Simulation summary

## SiH(NMe2)3 adsorbed on W(110), with half a layer of O in threefold hollows (2×1), molecularly adsorbed at 0.88 per nm²
r²SCAN+rVV10 results
remark: at best metastable, as a reacted form is lower in r2SCAN+rVV10
shortest interfacial N-W bond, adsorbate N to substrate W: 2.29 Å
shortest interfacial Si-O bond, adsorbate Si to substrate O: 1.82 Å
largest adsorption-induced change in Si-N bond length: 0.234 Å
largest adsorption-induced change in C-N bond length: 0.041 Å
largest adsorption-induced change in C-H bond length: -0.013 Å